DFT results

the aqueous HF + TiF3(OSi(OH)3) reaction that gives Si(OH)4 + TiF4 (solutes in molecular (undissociated) form, 1 M in pure water, implicit solvation only) was studied in LC-ωPBE-D3(BJ)/SMD//B3LYP-D4 (remark: checked against only a few measurements; the continuum hydrates HF too weakly), where its G(products) − G(reactants) at 25 °C equals -28.6 kJ/mol.
An In atom (neighbours O at 2.11, 2.18, 2.21, 2.22, 2.28 and 2.39 Å; nearest metal Zn at 3.06 Å; 5.0 Å from the defect) at an O vacancy (charge +1; the missing O was bonded to 2 In, 1 Ga and 1 Zn; nearest metals Ga at 2.2 Å, Zn at 2.2 Å, In at 2.4 Å, In at 2.7 Å and In at 3.2 Å) in amorphous In-Ga-Zn-O (In:Ga:Zn = 2:1:1) was studied in DFT-r2SCAN (remark: not checked against measurements; a learned potential made the glass; this method's Ga and In couplings were 30 to 70% too small in two measured radicals; the isotropic part lacks core polarization; this form is never the stable one in HSE06), where its isotropic ¹¹⁵In HFCC equals 76.6 MHz, its principal value of A(¹¹⁵In) with the smallest magnitude equals 74.6 MHz, its ¹¹⁵In HFCC (intermediate-magnitude principal component) equals 74.9 MHz and its A_max(¹¹⁵In) (hyperfine principal value of largest magnitude) equals 80.3 MHz.
Within HISS, the vacancy-Sb pair (v_Si–Sb_Si) in zinc blende Si0.5Ge0.5 (F-43m, #216) (ordered-alloy cell, N↑ − N↓ equivalent to 0 μB with defect charge +1 and 1 μB with defect charge 0) (remark: the same atoms are lower as another defect; a lower electronic state was found; the spin is unsure; such values missed their lab check) is found to have an Eem^vert (e⁻ capture, initial q = +1) of 0.82 eV, an optical ionization energy (vertical) for electron detrapping from charge 0 of 1.10 eV, a vertical emission energy for radiative hole capture at charge state 0 of 0.25 eV and an E_opt (vertical), hole photoionization to the valence band from charge +1 of 0.53 eV.
Within DFT-HSE06, a silicon vacancy close to the Si(001)/Si4O5N2 interface (1.0 Å on the Si side of interface 1, site with 1 O and 3 Si bonded neighbours) (remark: one site in one model; one charge is only metastable; its rebonding leaves an atom further out short of a bond; this method missed its lab check) is found to have an ε(+2/+1) − E_VBM, Si of -0.19 eV, an EC − Et (+2/+1, Si) of 1.31 eV, a +2/+1 trap level above the valence band edge of amorphous Si4O5N2 of 2.31 eV and a trap depth below the conduction band of amorphous Si4O5N2, +2/+1 transition of 3.69 eV.